Computed values

tetragonal WRh2O6 (P4_2/mnm), interstitial He atom (He_i) by DFT (r2SCAN) (remark: in a cell of 18 atoms) -> binding energy E_b of one inserted He atom -1.58 eV, excess volume of the cell with one added He atom over the pristine cell 2.1 Å3
rhombohedral IrO3 (R-3c), interstitial He atom (He_i) by DFT (r2SCAN) -> binding energy E_b of one inserted He atom -1.61 eV, excess volume of the cell with one added He atom over the pristine cell 9.0 Å3, change in total cell magnetisation on addition of one helium atom 0.00 μB
ferroelectric orthorhombic ZrO2, interstitial He atom (He_i) by DFT (r2SCAN) -> binding energy E_b of one inserted He atom -1.64 eV, excess volume of the cell with one added He atom over the pristine cell 4.1 Å3, change in total cell magnetisation on addition of one helium atom 0.00 μB
hexagonal MoP (P-6m2), interstitial He atom (He_i) by DFT (r2SCAN) -> binding energy E_b of one inserted He atom -4.47 eV, excess volume of the cell with one added He atom over the pristine cell 6.7 Å3, change in total cell magnetisation on addition of one helium atom 0.00 μB
hexagonal Ru12La2P7 (P-6), interstitial He atom (He_i) by DFT (r2SCAN) (remark: in a cell of 42 atoms) -> binding energy E_b of one inserted He atom -2.75 eV, excess volume of the cell with one added He atom over the pristine cell 5.4 Å3
hexagonal Ta3SiC2 (P6_3/mmc), interstitial He atom (He_i) by DFT (r2SCAN) (remark: with the framework broken) -> binding energy E_b of one inserted He atom -3.10 eV
tetragonal VTiC (I-42d), interstitial He atom (He_i) by DFT (r2SCAN) -> binding energy E_b of one inserted He atom -2.80 eV, excess volume of the cell with one added He atom over the pristine cell 4.0 Å3, change in total cell magnetisation on addition of one helium atom 0.55 μB
orthorhombic Ti3Se (Cmcm), interstitial He atom (He_i) by DFT (r2SCAN) -> binding energy E_b of one inserted He atom -2.96 eV, excess volume of the cell with one added He atom over the pristine cell 6.4 Å3, change in total cell magnetisation on addition of one helium atom 0.00 μB